Calculated properties

## amorphous In-Ga oxide (In:Ga = 1:2), In atom (bonded to 6 O; to 7 O without the defect; 2.32 Å from the defect) at an O vacancy (charge 0; the missing O was bonded to 3 In and 1 Ga; nearest metals In at 1.7 Å, Ga at 2.1 Å, In at 2.3 Å, In at 2.4 Å and Ga at 3.0 Å)
LAK on r2SCAN geometries results
remark: such values missed their lab check, which had only other elements; a learned potential made the glass
¹¹⁵In nuclear quadrupole coupling constant (C_Q): 122 MHz

## CH3 adsorbed on Al/Ir-terminated IrAl(110) precovered with 7.8 CH3 per nm², 1.02 nm² cell
optB88-vdW//rev-vdW-DF2 results
remark: the same calculation in rev-vdW-DF2 missed its lab check on clean surfaces
adsorption energy E_ads (negative = bound): -0.81 eV
change in E_ads with respect to the pristine surface (positive = less strongly bound): 1.18 eV

## clean m-HfO₂(1̄11), C atom (bonded to 3 H and S) of intact adsorbed MeSH, adsorption density 0.76 nm⁻²
r2SCAN+rVV10 results
remark: at best metastable, as a reacted form is lower
length of the C–H bond: 1.09 Å
length of the C–S bond: 1.81 Å
Δz above the uppermost heavy atom of the adsorbate-free surface: 1.9 Å

## BN (F-43m), interstitial Au
HSE06 results
remark: the guest may have taken a host atom's site
d_min(Au–N), q = +2: 1.92 Å
d_min(Au–N), q = +1: 1.94 Å
d_min(Au–N), q = -1: 1.93 Å

## amorphous In-Zn-O with In:Zn = 5:1, In atom (bonded to 5 O; 2.65 Å from the defect) at interstitial H (charge -1; as a hydroxyl; nearest metals Zn at 2.2 Å, In at 2.4 Å, In at 2.5 Å, In at 2.7 Å and In at 3.1 Å)
HSE06 on r2SCAN geometries results
remark: such values missed their lab check, which had only other elements; a learned potential made the glass; the structure isn't a minimum in HSE06; it may ionize in a larger cell; metals trap two of the electrons, and in HSE06 such forms are almost never as stable as charge +1; includes a lasting rearrangement of the glass
¹¹⁵In nuclear quadrupole coupling constant (C_Q): 224 MHz

## α-quartz GeO2 (P3121), F on O's site next to a vacancy of O, charge 0, spin 1/2, about C1 symmetry, nucleus: O with 2 Ge at 1.74 to 1.78 Å, 4.13 Å from the atom with the most spin
r2SCAN on HSE06 geometries results
remark: this charge is never the stable one
quadrupolar coupling constant χ of oxygen-17: -6.96 MHz
site spin magnetisation (Voronoi-cell integration): 0.071 electrons

## (101̄0) surface of AlN with one NH₂ group on each outermost aluminum atom and one hydrogen atom on each outermost nitrogen atom, reaction N-AlMeCl* + NH2 → N-AlMe(NH2)* + Cl (ligand's substitution by a radical; following N-H* + AlMe2Cl → N-AlMeCl* + CH4; the grafted Al is bonded to one N and one NH2 of the surface), calculated in a cell of 0.93 square nanometers
r2SCAN+rVV10 results
remark: no other adsorption site was searched
zero-point vibrational energy (ZPVE) correction to the adsorption energy prior to reaction: 0.03 eV

## amorphous In-Zn-O with In:Zn = 1:3, Zn atom (bonded to 4 O; 3.03 Å from the defect) at an O vacancy (charge +2; the missing O was bonded to 4 Zn; nearest metals Zn at 1.5 Å, Zn at 1.9 Å, Zn at 2.8 Å, Zn at 2.9 Å and Zn at 3.0 Å)
HSE06 on r2SCAN geometries results
remark: such values missed their lab check; a learned potential made the glass; includes a lasting rearrangement of the glass
nuclear quadrupole coupling constant C_Q of ⁶⁷Zn: 25.9 MHz

## outward H diffusion at NiAl(100) (Al-terminated), θ_H = 10.6 nm⁻² (7 atoms/cell), least-bound atom, IS: lowest minimum at depth 2.15–4.3 Å, FS: lowest subsurface minimum at depth ≤ 2.15 Å, rest of the adlayer still adsorbed
BEEF-vdW on rescaled rev-vdW-DF2 geometries results
remark: not checked against measurements
overall activation energy (no ZPE): 0.49 eV

## bare Ir(111), ordered monolayer of the carboxylic acid C12H25NO2 (R-COOH → RCOO* + ½ H2, R = 11-aminoundecyl)
BEEF-vdW on rev-vdW-DF2 geometries results
remark: this kind of calculation missed its lab check
surface density that minimises the energy per adsorbed molecule (3.93, 4.49 and 5.24 compared): 3.93 molecules/nm²

## S-covered Si(100) at 10.2 S atoms/nm², starting from the clean p(2×2) buckled-dimer surface, reaction H2S(g) → S(surface) + H2(g), simulation cell with a 1.18 nm² cross-section parallel to the surface
r2SCAN+rVV10 results
remark: this method missed its lab check on metals; a rebuilt layer, which a real surface needn't reach
ΔE_r averaged over coverage from 0 to this value: -1.47 eV

## rock salt AlN with In on 8.33% of the cation sites and Y on 8.33% of the cation sites, stress-free, one quasi-random Al40In4Y4N48 cell
LDA results
remark: not checked against measurements
a: 4.165 Å

## HfZrO4 (Pc), F on O's site next to Y on Hf's site, polar orthorhombic phase, Hf and Zr in alternate (001) planes, charge -1, spin 1/2, on the O site with 1 Hf and 2 Zr at a mean 2.11 Å, about C1 symmetry, nucleus: Zr with 7 O at 2.07 to 2.21 Å, 3.31 Å from the atom with the most spin
r2SCAN on HSE06 geometries results
remark: hardly checked against measurements for such a metal; this charge is never the stable one; the orbital term is left out, and may be large; the isotropic part lacks core polarization; in a test radical the isotropic part was over 25% off the all-electron value
Zr-91 spin-dipolar hyperfine constant A_dip (A∥ = A_iso + 2A_dip): -3.59 MHz

## 4H-SiC (P63mc), P on C's site next to P on Si's site, 4H polytype, charge +1, spin 1/2, on the hexagonal site of C and the quasi-cubic site of Si, about Cs symmetry, nucleus: P with 3 Si at 2.15 to 2.17 Å and 1 P at 2.20 Å, part of the defect, 2.2 Å from the atom with the most spin
PBEsol on HSE06 geometries results
remark: this charge is never the stable one; the isotropic part lacks core polarization; in a test radical the isotropic part was over 25% off the all-electron value
³¹P isotropic hyperfine interaction a_iso: 335 MHz
anisotropic part of the ³¹P hyperfine tensor, (A∥ − a_iso)/2: 17.7 MHz

## (101) surface of α-cristobalite SiO₂ with a single-silanol density of 4.9 nm⁻², Sb atom (in C6H18ClInSbSi2; bonded to 2 Si and In) of the adsorbed product of the step O-InCl2* + Sb(SiMe3)3 → O-InCl(Sb(SiMe3)2)* + SiMe3Cl (earlier: InCl3 monomer binds at O-H and loses Cl as HCl), adsorption density 0.61 nm⁻²
HSE06 ΔSCF on r2SCAN+rVV10 geometries results
remark: not checked against measurements; the product may have lower forms; less sure, as electrons probably drifted into a level that the hole pulls down
core-level Sb 3d5/2 binding-energy shift (relative to Sb bonded to 3 Si in gaseous Sb(SiMe3)3): 0.63 eV

## amorphous In-Zn-O with In:Zn = 1:1, O atom (bonded to 3 In; 2.53 Å from the defect) at an O vacancy (charge +2; the missing O was bonded to 2 In and 2 Zn; nearest metals Zn at 2.1 Å, Zn at 2.2 Å, In at 2.3 Å, In at 2.8 Å and In at 3.3 Å)
r2SCAN results
remark: such values missed their lab check; a learned potential made the glass
electric quadrupole coupling constant C_Q of the O-17 nucleus: 4.08 MHz
electric-field-gradient (EFG) asymmetry η: 0.52